1. AlTi2NbN4 (space group R3m): DFT (PBEsol) formation energy from the elements -1.60 eV per atom
2. Al₃In₅P₄Sb₄ (space group R3m, No. 160): PBEsol+D3(BJ) (remark: doubtful: it includes the strain energy of another functional's geometry) formation energy from the elements -0.06 eV per atom
3. Al₂As₂InSb (space group Cm, No. 8): DFT (r2SCAN) formation energy from the elements -0.43 eV per atom
4. AgHfS₄Sc (space group Imma, No. 74): PET-MAD-S 1.6 (machine-learned potential) formation energy from the elements -1.65 eV per atom
5. BiGa₂O₈Sb (space group Immm, No. 71): DFT (PBEsol) formation energy from the elements -1.51 eV per atom
6. PtTi (space group P2₁3, No. 198): rVV10 (remark: doubtful: it includes the strain energy of another functional's geometry) formation energy from the elements -0.74 eV per atom
7. RbZn2I5 (space group C2): DFT (PBEsol) formation energy from the elements -0.98 eV per atom
8. Ca2V2Ni11Pd (space group I4/mmm): DFT (PBEsol) formation energy from the elements -0.06 eV per atom
9. BaO₆SrTi₂ (space group R3m, No. 160): BEEF-vdW formation energy from the elements -3.21 eV per atom
10. Al₄Co₂Ir (space group R-3m, No. 166): optPBE-vdW formation energy from the elements -0.61 eV per atom
11. Hf₃O₈Ti (space group R-3m, No. 166): DFT (r2SCAN) formation energy from the elements -3.65 eV per atom
12. BrNO (space group Pnma, No. 62): DFT-LDA formation energy from the elements -0.37 eV per atom